Computed values

orthorhombic perovskite thulium nickelate | DFT-r2SCAN | shear modulus 94 GPa | Young's modulus 246 GPa
BaPt5 (#191) | r2SCAN+rVV10 | shear modulus 73 GPa | Young's modulus 191 GPa
WRh4Zn3 (#123) | DFT-r2SCAN | shear modulus 77 GPa | Young's modulus 206 GPa
Sc3ZrO (#123) | r2SCAN+rVV10 | shear modulus 38 GPa | Young's modulus 99 GPa
NaFeN (#186) | DFT-r2SCAN | shear modulus 26 GPa | Young's modulus 69 GPa
Lu3GeSe2 (Immm) | r2SCAN+rVV10 | shear modulus 58 GPa | Young's modulus 141 GPa
Y3GeN2 (#194) | DFT (LDA) | shear modulus 85 GPa | Young's modulus 210 GPa
Li3IrO4 (#65) | DFT-r2SCAN | shear modulus 57 GPa | Young's modulus 144 GPa
Ba2CuGe2O7 (#113) | DFT-r2SCAN | shear modulus 35 GPa | Young's modulus 91 GPa
Gd2Os3B5 (C2) | DFT-r2SCAN | shear modulus 85 GPa | Young's modulus 220 GPa
Zr3Cu3O (Fd-3m) | DFT-r2SCAN | shear modulus 68 GPa | Young's modulus 178 GPa
Ba3CaIr2O9 (#164) | DFT-r2SCAN | shear modulus 77 GPa | Young's modulus 196 GPa
CsSbS2 (#14) | DFT-r2SCAN | shear modulus 8 GPa | Young's modulus 22 GPa
Sm5Bi4Te (#87) | r2SCAN+rVV10 | shear modulus 37 GPa | Young's modulus 92 GPa
Hg3CdS4 (I-42m) | r2SCAN+rVV10 | shear modulus 14 GPa | Young's modulus 38 GPa
tellurium tetrafluoride (TeF4) (#19) | r2SCAN+D4 | shear modulus 10 GPa | Young's modulus 25 GPa
FeCo2 (#139) | DFT-r2SCAN | shear modulus 120 GPa | Young's modulus 300 GPa
PdCrTe4 (#10) | DFT-r2SCAN | shear modulus 12 GPa | Young's modulus 32 GPa
Ag13Ga2 (#2) | DFT-r2SCAN | shear modulus 24 GPa | Young's modulus 67 GPa
ZnPbBiAs (#160) | r2SCAN+rVV10 | shear modulus 14 GPa | Young's modulus 38 GPa
C14 HfAl2 | DFT-r2SCAN | shear modulus 101 GPa | Young's modulus 240 GPa
MgCoAl4 (#63) | DFT-r2SCAN | shear modulus 58 GPa | Young's modulus 144 GPa
YSb3O9 (#11) | DFT-r2SCAN | shear modulus 91 GPa | Young's modulus 229 GPa
La4BiS3 (#139) | r2SCAN+rVV10 | shear modulus 38 GPa | Young's modulus 98 GPa